Calculated properties

When an O atom (bonded to 2 Ga and 1 Zn; 3.10 Å from the defect) at interstitial H (charge -1; as a hydroxyl; nearest metals Ga at 2.4 Å, Zn at 2.6 Å, In at 2.6 Å, Ga at 3.0 Å and Ga at 3.1 Å) in low-density a-InGaZnO4 (ρ = 4.75 g/cm³) is calculated with r2SCAN meta-GGA (remark: not checked against measurements; a learned potential made the glass; metals trap two of the electrons, and in HSE06 such forms are almost never as stable as charge +1; includes a lasting rearrangement of the glass; without the cell's charged background, about 0.2 eV higher per unit of positive charge; with the core hole its sign may differ), the O 1s XPS binding energy shift (initial-state approximation) referenced to the mean of all O sites in the defect-free film is -0.27 eV and the initial-state O 1s core-level binding energy shift relative to the same atom in the defect-free structure is 0.24 eV.